Compound, System, Functional, Remark, Result
"Si(100)-(2×1) with mixed OH/H termination, one OH and one H on every dimer, all OH on a common side of the row", "etch step (*Si)2(*SiH)Si(OH) + H2O(g) → (*Si)(*SiH)Si(OH)2 + *SiH (H2O breaking the Si-Si back bond), 1.18 nm² cell", ωB97M-V//r2SCAN+rVV10 with a CCSD(T) cluster correction, not checked against measurements, E_ads before reaction (negative = bound) -0.62 eV; reaction energy relative to the separated reactants -0.53 eV
"hydroxylated (101) surface of α-cristobalite SiO2, 4.9 OH nm⁻², all single silanols", "reaction O-TaCl4* + ZnEt2 → O-TaEtCl3* + ZnEtCl (ligand swap with a co-reactant; following O-H* + TaCl5 → O-TaCl4* + HCl; the grafted Ta is bonded to one O and one OH of the surface), 1.63 nm² cell", rev-vdW-DF2//r2SCAN+rVV10, not checked against measurements, "E_ads before reaction (negative = bound) -0.55 eV; energy of the separated products relative to the separated reactants -0.13 eV; reaction energy at the most stable site found, from separated reactants to separated products -0.26 eV; energy of the adsorbed products relative to the separated reactants, before desorption -0.75 eV; energy cost of desorbing the gaseous product from the surface 0.62 eV"
otherwise H-passivated Si(001)-2×1 surface, "reaction SiCl4(g) → SiCl3* + Cl* (dissociative adsorption; SiCl3 goes to the Ge atom and Cl to the Si atom) at neighbouring atoms of two dimers in one row (bare Si and bare Ge), 2.36 nm² cell", r2SCAN+rVV10, not checked against measurements, E_ads before reaction (negative = bound) -0.34 eV; reaction energy from separated reactants to product -2.45 eV
"clean Ge(001)-(2×1) surface, ε_xx = ε_yy = +1.5%", "reaction SiHCl3(g) → SiHCl2* + Cl* (dissociative adsorption; the two halves go to facing atoms of two dimer rows) at whichever two nearby dimer atoms give the lowest path (bare Ge and bare Ge), 2.64 nm² cell", RPBE//r2SCAN+rVV10, not checked against measurements, "E_ads before reaction (negative = bound) 0.35 eV; reaction energy from separated reactants to product -0.44 eV; energy of reaction from isolated reactants to product, at the best site identified -0.68 eV"
"β-Si3N4(0001), surface coverage 6.0 NH2 nm⁻² and 6.0 NH nm⁻²", "reaction N-H* + SiH2(NHtBu)2 → N-SiH2(NHtBu)* + tBuNH2 (first ligand exchange), 1.50 nm² cell", rev-vdW-DF2//r2SCAN+rVV10, not checked against measurements, "E_ads before reaction (negative = bound) -0.59 eV; energy of the separated products relative to the separated reactants -0.40 eV; energy of the adsorbed products relative to the separated reactants, before desorption -0.87 eV; energy cost of desorbing the gaseous product from the surface 0.48 eV"